Calculated properties

lonsdaleite (C) in P63/mmc (-4.5% biaxial strain in the (10-10) plane, other dimensions held) was studied in PW91, where its calculated bandgap equals 2.87 eV. In experiments on unstrained C (phase not stated), the band gap is 5.5 eV (indirect).